DFT results

amorphous InGaZnO4 of low density (5.24 g/cm³), O atom (bonded to 1 In, 1 Ga and 2 Zn; 3.68 Å from the defect) at interstitial H (charge -1; as a hydroxyl; nearest metals Zn at 2.5 Å, Ga at 2.7 Å, In at 2.9 Å, Ga at 3.3 Å and Ga at 3.6 Å)
functional: HSE06 on r2SCAN geometries
remark: such values missed their lab check; a learned potential made the glass; metals trap two of the electrons, and in HSE06 such forms are almost never as stable as charge +1; includes a lasting rearrangement of the glass
nuclear quadrupole coupling constant C_Q of ¹⁷O: 3.25 MHz